[DFT-r2SCAN] Cr3Si-type V₃Ge, Na_Ge defect, 1 of 8 replaced: substitution energy = 6.05 eV
[DFT-r2SCAN] Mg₃Y₃PtSi₂ (P31m), Zn_Si defect, 1 of 12 replaced: substitution energy = 1.45 eV
[DFT-PBEsol] Sr₃BSbO₃ (P6₃/mmc), Bi_Sb defect, 1 of 6 replaced: substitution energy = 0.33 eV
[PET-OMat-S (machine-learned potential)] Sc2Pd4ZnIn (R-3m), Hf substituting for Sc, 1 in 8: substitution energy = 0.46 eV
[r²SCAN+D3(BJ)] rhombohedral LaAlO3 (R-3c), Ca substituting for La, 1 in 8: substitution energy = 3.83 eV
[PET-MAD-S 1.6 (machine-learned potential)] Ir₂NiCu₂Al₅ (Amm2), Si_Al defect (next to 6 Al, 6 Cu and 2 Ni), 1 of 20 replaced: substitution energy = 0.92 eV
[AM05] strontium orthogermanate (P2₁/c), Pd_Ge defect, 1 of 4 replaced (remark: doubtful: it includes the strain energy of another functional's geometry): substitution energy = 6.50 eV
[SevenNet-l3i5 (machine-learned potential)] TiNi₂Te₃ (P2₁/m), Nb_Ti defect, 1 of 4 replaced (remark: doubtful: it includes the strain energy of another functional's geometry): substitution energy = 0.65 eV
[DFT (LDA)] RbAuTe (P63/mmc), K substituting for Rb, 1 in 8 (remark: doubtful: it includes the strain energy of another functional's geometry): substitution energy = 0.03 eV
[DFT-HSE06] double perovskite MgLa₂GeO₆, C_Ge defect, 1 of 4 replaced (remark: doubtful: two programs disagree under PBEsol): substitution energy = 4.41 eV
[DFT-r2SCAN] Ga₆PAs₂Sb₃ (P1), Te_Sb defect (site 3 of 3), 1 of 6 replaced (remark: doubtful): substitution energy = 0.14 eV
[DFT-r2SCAN] CaCrF5 (C2/c), In substituting for Ca, 1 in 4 (remark: doubtful): substitution energy = 6.11 eV
[r²SCAN+rVV10] V₄AuC₂S (P6̄m2), Ti_V defect (site 2 of 2), 1 of 16 replaced: substitution energy = -0.88 eV
[MACE-MPA-0+D3(BJ) (machine-learned potential)] Ba₂LaNbO₆ (C2/m), S_O defect (5-fold site), 1 of 24 replaced: substitution energy = 2.94 eV
[DFT-r2SCAN] Mg2CdHgTe4 (I-4), P substituting for Te, 1 in 16: substitution energy = 1.84 eV
[mBEEF] PbSn₃Te₄ (Cmmm), Bi_Sn defect (site 1 of 2), 1 of 12 replaced (remark: doubtful: it includes the strain energy of another functional's geometry): substitution energy = 0.73 eV